1. tetragonal LaMnGa intermetallic (P4/nmm): DFT (PBEsol) (remark: not the ground state) elastic stiffness coefficient c<sub>13</sub> 47.14 GPa, elastic stiffness coefficient c<sub>33</sub> 79.77 GPa, elastic stiffness coefficient c<sub>44</sub> 10.07 GPa, maximum local spin moment 2.559 μ_B, polycrystalline Poisson's ratio ν (Hill average) 0.350, polycrystalline P-wave velocity 3.584 km s⁻¹
2. HfRh2Pd (P4/mmm): DFT (PBEsol) elastic stiffness coefficient c<sub>13</sub> 181.4 GPa, elastic stiffness coefficient c<sub>33</sub> 334.1 GPa, elastic stiffness coefficient c<sub>44</sub> 149.8 GPa, direction-averaged Drude plasma frequency 5.401 eV, basal-plane Drude plasma energy ħω_p 5.506 eV, c-axis Drude plasma frequency 5.186 eV
3. tetragonal potassium aluminum sulfide (KAlS<sub>2</sub>) (I-4m2): DFT (PBEsol) elastic stiffness coefficient c<sub>13</sub> 21.78 GPa, elastic stiffness coefficient c<sub>33</sub> 74.13 GPa, elastic stiffness coefficient c<sub>44</sub> 20.86 GPa, polycrystalline Poisson's ratio ν (Hill average) 0.271, polycrystalline P-wave velocity 5.559 km s⁻¹, S-wave velocity of the polycrystalline material 3.116 km s⁻¹
4. trigonal SrCaNCl (P-3m1): SG4 elastic stiffness coefficient c<sub>13</sub> 27.00 GPa, elastic stiffness coefficient c<sub>33</sub> 107.7 GPa, elastic stiffness coefficient c<sub>44</sub> 28.09 GPa, polycrystalline Poisson's ratio ν (Hill average) 0.249, polycrystalline P-wave velocity 5.336 km s⁻¹, S-wave velocity of the polycrystalline material 3.084 km s⁻¹
5. rhombohedral zirconium palladium silicide (ZrPdSi<sub>2</sub>) (R-3m): hybrid DFT (HSE06) elastic stiffness coefficient c<sub>13</sub> 104.9 GPa, elastic stiffness coefficient c<sub>33</sub> 181.5 GPa, elastic stiffness coefficient c<sub>44</sub> 76.26 GPa, polycrystalline Poisson's ratio ν (Hill average) 0.335, polycrystalline P-wave velocity 5.909 km s⁻¹, S-wave velocity of the polycrystalline material 2.941 km s⁻¹
6. hexagonal NaGeP (P6<sub>3</sub>mc): DFT (PBEsol) elastic stiffness coefficient c<sub>13</sub> 18.08 GPa, elastic stiffness coefficient c<sub>33</sub> 62.49 GPa, elastic stiffness coefficient c<sub>44</sub> 17.62 GPa, polycrystalline Poisson's ratio ν (Hill average) 0.232, polycrystalline P-wave velocity 4.945 km s⁻¹, S-wave velocity of the polycrystalline material 2.922 km s⁻¹
7. rhombohedral SrIrCuZn intermetallic (R3m): hybrid DFT (HSE06) elastic stiffness coefficient c<sub>13</sub> 21.18 GPa, elastic stiffness coefficient c<sub>33</sub> 97.07 GPa, elastic stiffness coefficient c<sub>44</sub> 13.75 GPa, polycrystalline Poisson's ratio ν (Hill average) 0.314, polycrystalline P-wave velocity 3.631 km s⁻¹, S-wave velocity of the polycrystalline material 1.889 km s⁻¹
8. tetragonal Zr<sub>3</sub>Pt<sub>3</sub>Ge<sub>2</sub>C (I-4m2): DFT (PBEsol) elastic stiffness coefficient c<sub>13</sub> 145.7 GPa, elastic stiffness coefficient c<sub>33</sub> 197.4 GPa, elastic stiffness coefficient c<sub>44</sub> 33.85 GPa, polycrystalline Poisson's ratio ν (Hill average) 0.398, polycrystalline P-wave velocity 4.504 km s⁻¹, S-wave velocity of the polycrystalline material 1.857 km s⁻¹
9. tetragonal NbCu<sub>2</sub> intermetallic (I4/mmm): BEEF-vdW elastic stiffness coefficient c<sub>13</sub> 115.6 GPa, elastic stiffness coefficient c<sub>33</sub> 176.2 GPa, elastic stiffness coefficient c<sub>44</sub> 91.49 GPa, polycrystalline Poisson's ratio ν (Hill average) 0.341, polycrystalline P-wave velocity 4.925 km s⁻¹, S-wave velocity of the polycrystalline material 2.420 km s⁻¹
10. tetragonal lutetium scandium vanadium oxide (LuScV<sub>2</sub>O<sub>8</sub>) (I-4m2): HISS elastic stiffness coefficient c<sub>13</sub> 105.3 GPa, elastic stiffness coefficient c<sub>33</sub> 347.4 GPa, elastic stiffness coefficient c<sub>44</sub> 46.70 GPa, polycrystalline Poisson's ratio ν (Hill average) 0.336, polycrystalline P-wave velocity 6.842 km s⁻¹, S-wave velocity of the polycrystalline material 3.399 km s⁻¹
11. tetragonal TaAgPtZn intermetallic (I-4m2): hybrid DFT (HSE06) (remark: doubtful: it relaxed to a cell whose proportions differ from the given one's by over 8%) elastic stiffness coefficient c<sub>13</sub> 186.2 GPa, elastic stiffness coefficient c<sub>33</sub> 194.3 GPa, elastic stiffness coefficient c<sub>44</sub> 84.38 GPa, polycrystalline Poisson's ratio ν (Hill average) 0.422, polycrystalline P-wave velocity 4.014 km s⁻¹, S-wave velocity of the polycrystalline material 1.470 km s⁻¹
12. InNi2Ga (P4/mmm): DFT (PBEsol) elastic stiffness coefficient c<sub>13</sub> 124.7 GPa, elastic stiffness coefficient c<sub>33</sub> 197.0 GPa, elastic stiffness coefficient c<sub>44</sub> 69.80 GPa, direction-averaged Drude plasma frequency 6.527 eV, basal-plane Drude plasma energy ħω_p 6.812 eV, c-axis Drude plasma frequency 5.915 eV
13. tetragonal Ca<sub>4</sub>AsSbO (I4mm): PBEsol+D3 elastic stiffness coefficient c<sub>13</sub> 28.17 GPa, elastic stiffness coefficient c<sub>33</sub> 85.06 GPa, elastic stiffness coefficient c<sub>44</sub> 32.60 GPa, polycrystalline Poisson's ratio ν (Hill average) 0.219, polycrystalline P-wave velocity 5.307 km s⁻¹, S-wave velocity of the polycrystalline material 3.185 km s⁻¹
14. tetragonal MgTi<sub>2</sub>Mo intermetallic (P4/mmm): DFT (PBEsol) elastic stiffness coefficient c<sub>13</sub> 66.05 GPa, elastic stiffness coefficient c<sub>33</sub> 96.97 GPa, elastic stiffness coefficient c<sub>44</sub> 25.02 GPa, polycrystalline Poisson's ratio ν (Hill average) 0.333, polycrystalline P-wave velocity 5.290 km s⁻¹, S-wave velocity of the polycrystalline material 2.645 km s⁻¹
15. LaIrCu (P-6m2): GAM (remark: doubtful: it relaxed to a cell whose proportions differ from the given one's by over 8%) elastic stiffness coefficient c<sub>13</sub> 59.82 GPa, elastic stiffness coefficient c<sub>33</sub> 71.47 GPa, elastic stiffness coefficient c<sub>44</sub> 31.37 GPa, direction-averaged Drude plasma frequency 3.294 eV, basal-plane Drude plasma energy ħω_p 3.553 eV, c-axis Drude plasma frequency 2.702 eV
16. Pb2CdI6 (P-31m): rev-vdW-DF2 elastic stiffness coefficient c<sub>13</sub> 9.33 GPa, elastic stiffness coefficient c<sub>33</sub> 18.88 GPa, elastic stiffness coefficient c<sub>44</sub> 4.92 GPa, polycrystalline Poisson's ratio ν (Hill average) 0.312